compound	system	functional	remark	reaction barrier measured from the adsorbed reactant [eV]
transfer of one acetylacetonate ligand from adsorbed Ru(acac)3 to the Ru(0001) surface to leave adsorbed Ru(acac)2	acac: acetylacetonate	RPBE//rev-vdW-DF2	an adsorbed state has a lower form, perhaps behind a barrier; DFT didn't follow the whole path; the reactant is unbound in this method, so this means little	0.28
the reaction CH2C(C)O* → CHC(C)O* + H* on Mo(321)	-	RPBE//rev-vdW-DF2	-	0.69